First-principles data

Q: What does DFT (PBEsol) give for K4Na3LiS2Se2 (Fmm2)?
A: The atomic volume is 26 Å3/atom.

Task: estimate the rVV10 result for H3F2 (P1) (P = 6 GPa).
Answer: atomic volume 7 Å3/atom